First-principles data

Compound	Space group	Functional	Result	measured
DyAgSe2	P2_12_12_1	r2SCANh	high-frequency dielectric constant ε_∞ 7.23; lowest optical phonon frequency ω_opt(Γ) 27 1/cm; max. Gamma-point phonon frequency (incl. LO/TO splitting) 211 1/cm	-
Cs6PbSe4	P6_3mc	r2SCAN meta-GGA	high-frequency dielectric constant ε_∞ 4.15	-
Y2ZnO4	Fd-3m	r2SCANh	high-frequency dielectric constant ε_∞ 3.70; lowest optical phonon frequency ω_opt(Γ) 49 1/cm; max. Gamma-point phonon frequency (incl. LO/TO splitting) 587 1/cm	-
alpha-V2O5	Pmmn	r2SCAN+U	high-frequency dielectric constant ε_∞ 4.93; lowest optical phonon frequency ω_opt(Γ) 66 1/cm; max. Gamma-point phonon frequency (incl. LO/TO splitting) 1110 1/cm; refractive index for light polarised along the slowest principal axis 2.41; mean polar phonon frequency 268 1/cm	electronic permittivity 4
β-manganese pyrovanadate	-	HSE06, on the structure from r2SCAN+U	high-frequency dielectric constant ε_∞ 4.96	-
zinc sulfide	R3m	B3LYP	high-frequency dielectric constant ε_∞ 5.17; lowest optical phonon frequency ω_opt(Γ) 51 1/cm; max. Gamma-point phonon frequency (incl. LO/TO splitting) 334 1/cm	ZnS (phase not stated): electronic permittivity 5.14 (298 K)
CuAu-I ordered In0.5Ga0.5As	-	HSEsol	high-frequency dielectric constant ε_∞ 11.52; lowest optical phonon frequency ω_opt(Γ) 66 1/cm; max. Gamma-point phonon frequency (incl. LO/TO splitting) 272 1/cm	-
SrZn2O3	Cmc21	r2SCANh	high-frequency dielectric constant ε_∞ 3.54; lowest optical phonon frequency ω_opt(Γ) 83 1/cm; max. Gamma-point phonon frequency (incl. LO/TO splitting) 588 1/cm	-
CuAlTe2	I-42d	r2SCAN meta-GGA	high-frequency dielectric constant ε_∞ 8.57; lowest optical phonon frequency ω_opt(Γ) 61 1/cm; max. Gamma-point phonon frequency (incl. LO/TO splitting) 330 1/cm	-
Lu3AlO6	Cmc2_1	r2SCAN meta-GGA	high-frequency dielectric constant ε_∞ 3.78	-
Pb3Dy14S24	C2	HSE06 hybrid DFT	high-frequency dielectric constant ε_∞ 7.61; lowest optical phonon frequency ω_opt(Γ) 36 1/cm; max. Gamma-point phonon frequency (incl. LO/TO splitting) 327 1/cm	-
lanthanum lutetium oxide	Pnma	HSEsol	high-frequency dielectric constant ε_∞ 4.12; lowest optical phonon frequency ω_opt(Γ) 74 1/cm; max. Gamma-point phonon frequency (incl. LO/TO splitting) 647 1/cm	-
Ba2SiTe4	P2_1/m	HSE06 hybrid DFT	high-frequency dielectric constant ε_∞ 6.06; lowest optical phonon frequency ω_opt(Γ) -18 1/cm; max. Gamma-point phonon frequency (incl. LO/TO splitting) 381 1/cm	-
Cu2Ga2Te3Se	C2	HSEsol	high-frequency dielectric constant ε_∞ 9.32; lowest optical phonon frequency ω_opt(Γ) 61 1/cm; max. Gamma-point phonon frequency (incl. LO/TO splitting) 248 1/cm	-
LiBO2	I-42d	r2SCANh	high-frequency dielectric constant ε_∞ 2.77; lowest optical phonon frequency ω_opt(Γ) 311 1/cm; max. Gamma-point phonon frequency (incl. LO/TO splitting) 1231 1/cm	-
Tl2MnSnTe4	I-42m	PBEsol+U, on the structure from r2SCAN+rVV10	high-frequency dielectric constant ε_∞ 13.88	-
AgCdAlTe3	Cm	HSEsol	high-frequency dielectric constant ε_∞ 7.37; lowest optical phonon frequency ω_opt(Γ) 33 1/cm; max. Gamma-point phonon frequency (incl. LO/TO splitting) 353 1/cm	-
NaZn2InTe4	I-42m	HSEsol	high-frequency dielectric constant ε_∞ 6.76; lowest optical phonon frequency ω_opt(Γ) 39 1/cm; max. Gamma-point phonon frequency (incl. LO/TO splitting) 215 1/cm	-
sodium niobate	R-3c	B3LYP	high-frequency dielectric constant ε_∞ 5.08; lowest optical phonon frequency ω_opt(Γ) -211 1/cm; max. Gamma-point phonon frequency (incl. LO/TO splitting) 918 1/cm	-
RaSrTi2O6	I4mm	HSE06 hybrid DFT	high-frequency dielectric constant ε_∞ 4.77; lowest optical phonon frequency ω_opt(Γ) -66 1/cm; max. Gamma-point phonon frequency (incl. LO/TO splitting) 815 1/cm	-
ZnAlPS	R3m	HSEsol	high-frequency dielectric constant ε_∞ 6.24; lowest optical phonon frequency ω_opt(Γ) 90 1/cm; max. Gamma-point phonon frequency (incl. LO/TO splitting) 507 1/cm	-
RaSrDy4O8	Pmc2_1	PBE0	high-frequency dielectric constant ε_∞ 3.79; lowest optical phonon frequency ω_opt(Γ) 46 1/cm; max. Gamma-point phonon frequency (incl. LO/TO splitting) 640 1/cm	-
scheelite strontium tungstate	-	r2SCANh	high-frequency dielectric constant ε_∞ 3.24; lowest optical phonon frequency ω_opt(Γ) 76 1/cm; max. Gamma-point phonon frequency (incl. LO/TO splitting) 951 1/cm	-
lithium dysprosium double tungstate	P2/c	HSE06 hybrid DFT	high-frequency dielectric constant ε_∞ 3.81; lowest optical phonon frequency ω_opt(Γ) 41 1/cm; max. Gamma-point phonon frequency (incl. LO/TO splitting) 956 1/cm	-